Calculated properties

* AlZnIr2Co2Hf2 (space group P-4m2): DFT-r2SCAN nearest neighbours (Hf–Ir) 2.66 Å, nearest neighbours (Ir–Al) 2.66 Å, nearest neighbours (Hf–Co) 2.67 Å, nearest neighbours (Co–Zn) 2.68 Å